Mg_S point defect in suspended monolayer 2H-WS2 by HSE06 (remark: such values missed their lab check) => charge-state transition level (2+/1+) referenced to the VBM -0.39 eV, charge-state transition level (2+/1+) under the CBM 2.75 eV, charge-state transition energy E(+2/+1) on the absolute vacuum scale -6.50 eV, charge-state transition level (1+/0) referenced to the VBM 0.68 eV, charge-state transition level (1+/0) under the CBM 1.68 eV, charge-state transition energy E(+1/0) on the absolute vacuum scale -5.43 eV
Si, substitutional In neighboring C in an interstitial position, spin-polarized, total moment 1 μB at charge state 0 and 0 μB at charge state -1 by HSE06 => charge-state transition level (0/1−) referenced to the VBM 0.66 eV, charge-state transition level (0/1−) under the CBM 0.48 eV
Ge4Se3S in P-1, Ru in an interstitial position, atomically ordered alloy by G0W0@r2SCAN + r2SCAN+rVV10 relaxation energies (remark: a lower state may be missing; less sure for a partly filled d or f shell; a charge may not be stable; not converged with the cell's size; not checked against measurements) => charge-state transition level (2+/1+) referenced to the VBM 0.60 eV, charge-state transition level (1+/0) referenced to the VBM 0.65 eV, charge-state transition level (0/1−) referenced to the VBM 0.92 eV, charge-state transition level (1−/2−) referenced to the VBM 0.96 eV
Co_i in amorphous ZrO2, lowest-energy site per supercell, averaged over supercells by r²SCAN (remark: not checked against measurements; a learned potential made the glass) => charge-state transition level (3+/2+) referenced to the VBM 1.03 eV, charge-state transition level (2+/1+) referenced to the VBM 2.80 eV
4H-SiC in P63mc, Ge on Si's site next to a vacancy of C, on the hexagonal site of Si and the quasi-cubic site of C, net spin 0 μB at charge +2 and 1 μB at charge +1 by HISS (remark: this method missed its lab check) => charge-state transition level (2+/1+) referenced to the VBM 2.01 eV, charge-state transition level (2+/1+) under the CBM 1.67 eV
rutile GeO2, N-on-O substitution, net magnetization 1 μB (q = +4), 0 μB (q = +3), metastable geometry for q = +3 by HISS (remark: it has rearranged away from the named sites; the same atoms are lower as another defect; one charge is never the lowest (negative U); this method missed its lab check) => charge-state transition level (4+/3+) referenced to the VBM 1.27 eV, charge-state transition level (4+/3+) under the CBM 3.77 eV
tetragonal SrTiO3 in I4/mcm, Cd-on-Ti substitution, net magnetization 1 μB (q = +1), 0 μB (q = 0), metastable geometry for q = 0 by r²SCAN (remark: one charge would lose its carrier to a band; depends on the cell's size; the host itself traps this carrier about as well; may include a distortion of the host itself; this method missed its lab check) => charge-state transition level (1+/0) referenced to the VBM -0.01 eV, charge-state transition level (1+/0) under the CBM 2.31 eV
ZrSiO4 in I4_1/amd, C-on-Si substitution by HSE06 (remark: the host's gap may be too narrow) => charge-state transition level (1+/0) referenced to the VBM 1.32 eV, charge-state transition level (1+/0) under the CBM 5.14 eV
rutile SnO2, In-on-Sn substitution neighboring an In-on-Sn substitution, minimum-energy configuration at every charge state by HSE06 (remark: the pair may not be bound; not checked against measurements) => charge-state transition level (1−/2−) referenced to the VBM 1.15 eV, ∂(ε(-1/-2) − E_VBM)/∂P 2 meV/GPa, d[EC − ε(-1/-2)]/dP 53 meV/GPa
monoclinic HfO2 in P21/c, Ir on Hf's site by DD-RSH-CAM (remark: spin-orbit coupling matters here, and is left out; less sure for a partly filled d or f shell; an unsure finite-size correction) => charge-state transition level (3−/5−) referenced to the VBM 6.18 eV, charge-state transition level (3−/5−) under the CBM 0.66 eV
HfZrO4 in Cmmm, Cu on Zr's site by G0W0@r2SCAN + r2SCAN relaxation energies (remark: less sure for a partly filled d or f shell; the host's gap may be too narrow; a doubtful quasiparticle; not converged with the cell's size; not checked against measurements) => charge-state transition level (2−/3−) referenced to the VBM 4.95 eV
cuprite (Cu2O), Cl-on-O substitution, spin-polarized, total moment 0 μB at charge state +1 and 1 μB at charge state 0 by HSE06 (remark: it has rearranged away from the named sites; one charge is never the lowest (negative U)) => charge-state transition level (1+/0) referenced to the VBM 1.37 eV, charge-state transition level (1+/0) under the CBM 0.67 eV
hexagonal La2O3 in P-3m1, Co on La's site, net spin 5 μB at charge +1 and 4 μB at charge 0 by DD-r2SCAN => charge-state transition level (1+/0) referenced to the VBM 1.38 eV, charge-state transition level (1+/0) under the CBM 4.65 eV
InAlP2 in P-4m2, B in an interstitial position by r2SCAN with HSE06 band edges (remark: a lower state may be missing) => charge-state transition level (3+/1+) referenced to the VBM 0.45 eV, charge-state transition level (3+/1+) under the CBM 1.82 eV, charge-state transition level (1+/0) referenced to the VBM 1.45 eV, charge-state transition level (1+/0) under the CBM 0.81 eV, charge-state transition level (0/1−) referenced to the VBM 1.78 eV, charge-state transition level (0/1−) under the CBM 0.48 eV
cubic In2O3, Co-on-In substitution, 6-fold O-coordinated In site, mean distance 2.18 Å, total magnetic moment 4 μB for q = 0 and 3 μB for q = -1 by HSE06 => charge-state transition level (0/1−) referenced to the VBM 2.05 eV, charge-state transition level (0/1−) under the CBM 0.55 eV
Mn adatom defect in free-standing monolayer WSe2 (2H phase) by r2SCAN+rVV10 + SOC (remark: such values missed their lab check) => charge-state transition level (1+/0) referenced to the VBM 0.89 eV, charge-state transition level (1+/0) under the CBM 0.52 eV, charge-state transition energy E(+1/0) on the absolute vacuum scale -4.20 eV
h-BN in P6_3/mmc, N antisite on the B site, spin-polarized, total moment 0 μB at charge state +2 and 1 μB at charge state +1 by r²SCAN (remark: one charge would lose its carrier to a band; this method missed its lab check) => charge-state transition level (2+/1+) referenced to the VBM -0.10 eV, charge-state transition level (2+/1+) under the CBM 4.89 eV
InAl3As4 in P-43m, Pd-on-Al substitution, atomically ordered alloy by DD-RSH-CAM (remark: less sure for a partly filled d or f shell) => charge-state transition level (1+/0) referenced to the VBM 0.47 eV, charge-state transition level (1+/0) under the CBM 1.79 eV, charge-state transition level (0/1−) referenced to the VBM 0.84 eV, charge-state transition level (0/1−) under the CBM 1.42 eV, charge-state transition level (1−/2−) referenced to the VBM 1.57 eV, charge-state transition level (1−/2−) under the CBM 0.69 eV
monoclinic ZrO2, C-on-O substitution, 3-fold Zr-coordinated O site, mean distance 2.09 Å, total magnetic moment 0 μB for q = +4 and 1 μB for q = +3 by DD-r2SCAN (remark: it has rearranged away from the named sites) => charge-state transition level (4+/3+) referenced to the VBM 2.88 eV, charge-state transition level (4+/3+) under the CBM 3.13 eV
GaAl3P4 in P-43m, Cd-on-Ga substitution, atomically ordered alloy by r2SCAN with HSE06 band edges (remark: a charge may not be stable; this method missed its lab check) => charge-state transition level (1+/0) referenced to the VBM 0.15 eV, charge-state transition level (1+/0) under the CBM 2.16 eV, charge-state transition level (0/1−) referenced to the VBM 0.24 eV, charge-state transition level (0/1−) under the CBM 2.07 eV
an extra Ir atom in amorphous ZrSiO4, mean over cells' lowest sites by DD-PBE0 on r2SCAN geometries (remark: not checked against measurements; a learned potential made the glass) => charge-state transition level (3+/2+) referenced to the VBM 2.78 eV, charge-state transition level (2+/1+) referenced to the VBM 3.14 eV, charge-state transition level (1+/0) referenced to the VBM 4.53 eV, charge-state transition level (0/1−) referenced to the VBM 4.61 eV
MgZnO2 in Pmc2_1, Pt in an interstitial position, atomically ordered alloy by DD-RSH-CAM (remark: a lower state may be missing; spin-orbit coupling matters here, and is left out; less sure for a partly filled d or f shell; the host's gap may be too wide; this method missed its lab check) => charge-state transition level (2+/1+) referenced to the VBM 2.75 eV, charge-state transition level (2+/1+) under the CBM 2.98 eV, charge-state transition level (1+/0) referenced to the VBM 3.22 eV, charge-state transition level (1+/0) under the CBM 2.51 eV
α-TeO2 in P4_12_12, Y-on-Te substitution by DD-RSH-CAM (remark: the host's gap may be too wide; this method missed its lab check) => charge-state transition level (2+/1−) referenced to the VBM 1.42 eV, charge-state transition level (2+/1−) under the CBM 3.55 eV
rutile TiO2 in P4_2/mnm, Cu-on-Ti substitution, spin-polarized, total moment 4 μB at charge state +1 and 3 μB at charge state 0 by DD-r2SCAN (remark: the same atoms are lower as another defect; depends on the cell's size; the host itself traps this carrier about as well) => charge-state transition level (1+/0) referenced to the VBM 0.48 eV, charge-state transition level (1+/0) under the CBM 3.00 eV